DFT results

Calculations on IrCuZnAl [I-4m2] (on the lattice of IrCuZnGa) with LDA yield an electronic DOS in a window of about ±0.2 eV centered on the Fermi energy of 0.297 states/eV per atom and a Fermi-surface average of vF of 7.301 10⁵ m/s.
With WC, we obtain for TaRh5 [Cmmm] an electronic DOS in a window of about ±0.2 eV centered on the Fermi energy of 0.821 states/eV per atom.
With OFR2, we obtain for TiIr [Cmcm] an electronic DOS in a window of about ±0.2 eV centered on the Fermi energy of 0.824 states/eV per atom.
Calculations on CaLa [P-6m2] with HSE06 yield an electronic DOS in a window of about ±0.2 eV centered on the Fermi energy of 1.304 states/eV per atom and a Fermi-surface average of vF of 2.679 10⁵ m/s.